formula	system	functional	remark	work function [eV]
GeSb2S4	2D form, biaxially strained in plane by +1%	rev-vdW-DF2	doubtful	6.2
Nb3Se4S2	2D form	GGA-PBE	-	5.0
VSnS4	2D form	vdW-DF-cx	-	5.9
C (carbon)	2D form, biaxially strained in plane by +1%	HSE06 hybrid DFT	doubtful	4.4
WTaTe4	2D form, biaxially strained in plane by +0.75%	GGA-PBE	-	4.8
TaSe2 (tantalum(IV) selenide)	2D form, uniaxially strained in-plane by -2%, normal to a shortest lattice vector	GGA-PBEsol	-	5.4
Ti2Sn2S7Se	2D form	DFT-LDA	doubtful	6.2
ZrSnSe4	2D form	GGA-PBE	-	5.9
MoSeTe	2D form	r2SCAN+rVV10	-	4.7
VSn2S6	2D form, biaxially strained in plane by +2%	GGA-PBE	-	6.0
Nb3Se4	2D form, using the Bi3Se4 cell parameters	GGA-PBE	-	4.4
Fe2SbPSe6	2D form	GGA-PBEsol	doubtful	4.5
VSnS2Se2	2D form	DFT-LDA	doubtful	5.6
ReMoS4	2D form	r2SCAN meta-GGA	-	4.6
NiSe (nickel monoselenide)	2D form, biaxially strained in plane by +2%	GGA-PBE	-	4.7
NbSnSe4	2D form, using the NbSnS4 cell parameters	r2SCAN meta-GGA	-	5.1
AgGaSSe	2D form	PBE+SOC	doubtful	5.6
NiSBr	2D form	HSEsol	doubtful: this k-mesh is coarse for a metal	5.5
NbCoTe2	2D form, biaxially strained in plane by +1%	r2SCAN meta-GGA	-	4.6
Zr2SSe3	2D form, using the Mo2SSe3 cell parameters	GGA-PBEsol	-	5.3
NbW2S6	2D form	GGA-PBE	-	5.8
VZrSe4	2D form, biaxially strained in plane by +1.2%	HSE06 hybrid DFT	doubtful: this k-mesh is coarse for a metal	6.2
TaSnTe4	2D form	GGA-PBE	-	5.1
Si (elemental silicon)	2D form	TPSS	-	4.6